Calculated properties

PdPtTe2 [P-3m1, trigonal] by r²SCAN -> calculated bandgap 0.0 eV
Ag2NbSbO6 [R-3, rhombohedral], (10-14)-oriented surface by r²SCAN -> surface energy γ 1.1 J/m²
CuHgZnGaSeS3 [P1, triclinic] by r²SCAN -> cell volume per atom 21 Å^3/atom
Zr3Zn2AlN [Fd-3m, cubic] by r²SCAN -> mass density 6.59 g/cm³, energy relative to the most stable decomposition products -2 meV atom⁻¹, crystal binding energy relative to isolated atoms 4.96 eV per atom, DOS(E_F) 0.55 per eV per atom